VNi₁₅Sn₄ (P4/mmm, no. 123) by r2SCAN meta-GGA => formation energy per atom -0.15 eV per atom